DFT results

Crystal, Space group, System, Functional, Remark, Result
B2AsBi, R3m, -, DFT (r2SCAN), -, cell parameter a 3.639 Å; unit-cell edge length c 35.74 Å; density 7.425 g/cc; mean nearest-neighbor separation 2.158 Å; shortest Bi–neighbor distance in the first coordination shell 2.276 Å; longest Bi bond length in the first coordination shell 2.395 Å
orthorhombic chrome carbide, Cmcm, +2.4% axial strain along [010] at fixed cross-section, HLE17, -, density of states N(E) averaged over approximately EF ± 0.2 eV 0.873 states/eV per atom
LiCd2InSe4, I-42m, -3% biaxial strain in the (001) plane, hybrid DFT (HSE06), -, computed electronic band gap 2.03 eV
LuYO4, Cm, -, DFT (PBEsol), -, direction-averaged hole mass mh (harmonic mean) 1.971 m0
hexagonal CsScS₂, P6₃/mmc, at 1.5 GPa, DFT (r2SCAN), -, atomic volume 25.2 Å^3/atom
TaNbSe, P4mm, P4mm order with 27% unlike pairs, HSE03, -, density of states N(E) averaged over approximately EF ± 0.4 eV 0.504 states/eV per atom
BeSnPAs, Cc, -, PET-OMAD-S (machine-learned potential), without LO-TO splitting, highest Γ-point phonon frequency 582 cm^-1
orthorhombic TlNa₄Cl₅, Immm, -, DFT (PBEsol), -, Debye temperature ΘD from the average sound velocity 222.0 K
monoclinic SrY₂Se₄, P2/m, -, DFT (PBEsol), -, electron effective mass m* 0.40 m0
rhombohedral K₂CdSnBr₆, R3, -, DFT (r2SCAN), -, formation enthalpy -1.46 eV per atom
Mg10N4SeS3, P1, -, hybrid DFT (HSE06), -, computed electronic band gap 2.34 eV
tetragonal Sr₂Au₃ZnGa₄, P-4m2, -, DFT (r2SCAN), -, bulk modulus B0 74 GPa
monoclinic InB₅P₃As₃, Cm, -, BEEF-vdW, -, density of states N(E) averaged over approximately EF ± 0.4 eV 0.121 states/eV per atom
tetragonal Rh₂AgGe, P4/mmm, "P4/mmm-ordered, unlike-pair fraction 33%", DFT (r2SCAN), -, atomic volume 14.7 Å^3/atom
Ba2Al3GaO8, P3, -, hybrid DFT (HSE06), -, computed lowest direct band-gap energy E_dir 5.578 eV
hexagonal VPd₃, P6₃/mmc, -, hybrid DFT (HSE06), -, density of states N(E) averaged over approximately EF ± 0.2 eV 0.516 states/eV per atom; electron spin polarization in an energy window around EF 54.14 %; largest single-site spin moment (m_max) 2.174 μ_B
cubic Li₃Zn, Fm-3m, -, DFT (PBEsol), -, density 2.256 g/cc; mean nearest-neighbor separation 2.741 Å; cell parameter a 6.331 Å; Zn-site bond length averaged over the 8 nearest neighbours 2.741 Å
triclinic AlS₂, P-1, -, r2SCAN+D3(BJ), -, atomic volume 22.2 Å^3/atom
triclinic C₁₆H₂₀Te₂, P-1, -, r2SCAN+D3(BJ), doubtful: two programs disagree under rVV10, cell parameter a 5.766 Å; Te-site bond length averaged over the 2 nearest neighbours 2.139 Å
tetragonal V₇Cr, I4/mmm, -, HSE12s, -, computed electronic band gap 0.00 eV
monoclinic Pb₃HfTi₂O₉, Pm, -, DFT (PBEsol), -, atomic volume 13.1 Å^3/atom
hexagonal BaHTeI, P6₃mc, -, DFT (r2SCAN), -, elastic stiffness constant C13 8.98 GPa; elastic stiffness constant C33 13.94 GPa; elastic stiffness constant C44 8.61 GPa; Voigt-Reuss-Hill Poisson ratio ν_VRH 0.370
monoclinic C₃H₆Te, P2₁/c, -, r2SCAN+D4, -, formation enthalpy 0.03 eV per atom
KRb5Cu2Br4, C2/m, on the lattice of KRb5Au2Br4, r2SCAN+SOC, -, computed lowest direct band-gap energy E_dir 2.537 eV